Simulation summary

Task: estimate the PET-OMAD-S (machine-learned potential) result for InAl2Sb3 [P3m1].
Answer: volume 30.8 Å³ per atom